{"compound": "YNiHgGe2", "space_group": "I-4m2, tetragonal", "method": "DFT-HSE06", "remark": "without LO-TO splitting", "ω_max(Γ) [1/cm]": 283}